Simulation summary

According to r2SCAN meta-GGA, Cu2InAlS2TeSe (space group P1) (2 + 2 superlattice) has a mean nearest-neighbour (NN) distance of tellurium for a coordination number of 4 of 2.629 Å.